Computed values

## a free-standing (110) film of 6 cation layers cut from tetragonal (P42/nmc) HfO2, indexed on a 3.6 × 3.6 × 5.2 Å cell, with 1 HF taken up on each face per 26 Å² cell
r²SCAN+rVV10 results
remark: not checked against measurements; it may have no barrier to the lower form; only metastable
cation interlayer relaxation Δd_1,2 vs. bulk (counted from the surface inward, top and bottom averaged): 2.7 %
cation interlayer relaxation Δd_2,3 vs. bulk (counted from the surface inward, top and bottom averaged): -0.2 %
cation interlayer relaxation Δd_3,4 vs. bulk (counted from the surface inward, top and bottom averaged): 0.4 %

## a free-standing (111) film of 5 cation layers cut from polar orthorhombic (Pca21) Hf0.5Zr0.5O2, polar axis c, Hf and Zr in alternate planes, in-plane lattice relaxed, with areas as cut, bare
r²SCAN+rVV10 results
remark: this method missed its lab check
percent change in the distance between cation planes 1 and 2 with respect to the bulk (counting from the positively polarized surface): 1.4 %
percent change in the distance between cation planes 2 and 3 with respect to the bulk (counting from the positively polarized surface): 1.7 %
percent change in the distance between cation planes 3 and 4 with respect to the bulk (counting from the positively polarized surface): 1.7 %
percent change in the distance between cation planes 4 and 5 with respect to the bulk (counting from the positively polarized surface): 1.3 %

## vacuum-separated ZrO2 (101) slab containing 5 cation planes and constructed from the tetragonal structure (space group P42/nmc), indices for (a, b, c) = (3.6, 3.6, 5.2) Å, 5 H2O(ads) per 45 Å² on each side
r²SCAN+rVV10 results
remark: not checked against measurements; some molecules are loosely bound and turn easily; sensitive to the arrangement of H
bulk-referenced out-of-plane strain between cation planes 1 and 2 (labeled from the higher-vacuum-level side): 0.9 %
bulk-referenced out-of-plane strain between cation planes 2 and 3 (labeled from the higher-vacuum-level side): 0.4 %
bulk-referenced out-of-plane strain between cation planes 3 and 4 (labeled from the higher-vacuum-level side): 0.4 %
bulk-referenced out-of-plane strain between cation planes 4 and 5 (labeled from the higher-vacuum-level side): 1.0 %